First-principles data

## zinc-blende AlP (F-43m), Ti on Al's site, charge +1, no free-carrier scattering, 1e20 defects/cm³
r2SCAN + T-matrix and Boltzmann transport results
remark: this method missed its lab check on dopants that give free carriers
average inverse relaxation time for phonon-defect scattering at 1 THz (mass term only): 0.021 ns⁻¹
average inverse relaxation time for phonon-defect scattering at 1.5 THz (mass term only): 0.13 ns⁻¹
average inverse relaxation time for phonon-defect scattering at 2 THz (mass term only): 0.51 ns⁻¹
average inverse relaxation time for phonon-defect scattering at 3 THz (mass term only): 6.6 ns⁻¹
average inverse relaxation time for phonon-defect scattering at 4 THz (mass term only): 28 ns⁻¹
average inverse relaxation time for phonon-defect scattering at 6 THz (mass term only): 18 ns⁻¹

## zinc-blende BN, As_i center, +3 charge state, excluding phonon scattering by free carriers
HSE06 (partly with r2SCAN force constants) + T-matrix and Boltzmann transport results
remark: the same calculation in r2SCAN missed its lab check on dopants that give free carriers; the defect's scattering is probably a little low; rough, as it's largely extrapolated to long waves
lattice thermal conductivity at 300 K for a defect concentration of 1 × 10²¹ cm⁻³: 71.7 W m⁻¹ K⁻¹

## non-crystalline In-Zn oxide of metal composition In:Zn = 2:1, In atom (bonded to 6 O; 3.86 Å from the defect) at an O vacancy holding one H (charge +1; as H on metal; the missing O was bonded to 3 In; nearest metals In at 2.0 Å, In at 2.1 Å, In at 2.8 Å, In at 3.3 Å and In at 3.7 Å)
LAK on r2SCAN geometries results
remark: such values missed their lab check, which had only other elements; a learned potential made the glass
QCC C_Q for In-115: -134 MHz

## Zr(NMe2)4 adsorbed on fluorinated monoclinic ZrO2(-111), with 18.0 F per nm², coverage 0.75 × 10¹⁴ cm⁻², molecular state
rev-vdW-DF2//r2SCAN+rVV10 results
remark: not checked against measurements; the surface is metastable, as it has a lower form; a bond of the surface opens
binding energy to the surface (negative if bound): -2.20 eV

## ScF3(100) at its fivefold site, ligand transfer F* + BCl3 → Cl* + BFCl2, which hands Cl to a top Sc atom (originally bonded to 5 F), A = 1.62 nm² per surface cell
transition-state theory on HSE06-D3(BJ)//r2SCAN+rVV10 results
remark: r2SCAN+rVV10 missed its lab check on barriers; a higher saddle may lie on the way; a lower path may exist; the products lie above the transition state; the saddle covers only a later part of the step
common logarithm of the elementary-step rate constant in s⁻¹ at 150 °C, referenced to the adsorbed state: 9.3
common logarithm of the elementary-step rate constant in s⁻¹ at 250 °C, referenced to the adsorbed state: 10.0
common logarithm of the elementary-step rate constant in s⁻¹ at 350 °C, referenced to the adsorbed state: 10.5

## Pb substituting for S in free-standing monolayer 2H-WS2
rev-vdW-DF2 results
remark: a lower bound, as the guest's own compounds aren't counted; not checked against measurements
ΔE_f, neutral charge state, W-rich, Pb supplied by fcc Pb: 1.97 eV
ΔE_f, neutral charge state, S-rich, Pb supplied by fcc Pb: 3.21 eV

## *NH2 → *NH + *H on C54-TiSi2(111) (Si-terminated)
optB88-vdW//rev-vdW-DF2 results
remark: not checked against measurements
ΔE of reaction with adsorbates at infinite separation: -0.01 eV

## gas-phase oxidative addition Mo(CH2CHCH2)Cp(CO) + H2O → MoH(CH2CHCH2)Cp(OH)(CO)
r2SCAN-D4//ωB97X-D3(BJ) results
remark: the same calculation in ωB97M-V missed its lab check on activation energies; part of the path wasn't followed, so the barrier may be higher
activation enthalpy at 298 K relative to the separated reactants on the singlet surface: 0.1 kJ mol⁻¹

## H-terminated Si(100)-(2×1) (one H per dimer atom) after addition of 0.8 HF per nm², recoil ejection of SiHF from the surface, recoil: 6.135 eV to whole SiHF, direction: outward normal, Si-Si bonds to surface: 2, depth of group's Si below highest atom: 1.34 Å, cell: 1.18 nm², temperature: 0 K, one trajectory
r2SCAN molecular dynamics results
magnetic moment summed over the atomic spheres of the SiHF at 11.8 fs: 0.00 μ_B
magnetic moment summed over the atomic spheres of the SiHF at 22.3 fs: 0.00 μ_B
magnetic moment summed over the atomic spheres of the SiHF at 37.3 fs: 0.00 μ_B
magnetic moment summed over the atomic spheres of the SiHF at 61.3 fs: 0.25 μ_B
magnetic moment summed over the atomic spheres of the SiHF at 106.3 fs: 0.00 μ_B
magnetic moment summed over the atomic spheres of the SiHF at 157.3 fs: 0.00 μ_B

## vacuum-separated HfO2 (100) slab containing 8 cation planes and constructed from the tetragonal structure (space group P42/nmc), 2 oxygen per 37 Å² of each face exchanged for 2 fluorine apiece, indices for lattice parameters 3.6, 3.6 and 5.2 Å
r2SCAN on r2SCAN+rVV10 geometries results
remark: not checked against measurements
parent-crystal ΔE vs. bulk monoclinic (P21/c): 147.5 meV per cation

## transition state of the gas-phase ligand exchange Ti(N(CH3)2)3Cp + BH3 → TiH(N(CH3)2)2Cp + BH2N(CH3)2, singlet PES, step 2/2
ωB97X-D3(BJ) results
length of the Ti–N bond that is cleaved in the reaction: 3.23 angstrom
MBO of the Ti–N bond that breaks in the reaction: 0.06
length of the B–H bond that is cleaved in the reaction: 1.47 angstrom
MBO of the B–H bond that breaks in the reaction: 0.40
separation of the titanium and hydrogen atoms between which the reaction forms a bond: 1.76 angstrom
Ti-H MBO (bond formed on reaction): 0.56

## monolayer H-WTe2 on a polar monolayer of α-In2Se3, 2×2 on √3×√3 cells, rotated by 30°, the polar layer strained to fit, the polar layer's dipole away from H-WTe2, which lies on its sixfold side
optB86b-vdW results
remark: not checked against measurements; rough, as the gap is nearly or fully closed
valence band offset (H-WTe2's edge minus the polar layer's): 1.123 eV
valence band edge of H-WTe2 relative to the vacuum below the polar layer: -4.279 eV
conduction band offset (H-WTe2's edge minus the polar layer's): 1.307 eV
conduction band edge of H-WTe2 relative to the vacuum below the polar layer: -3.131 eV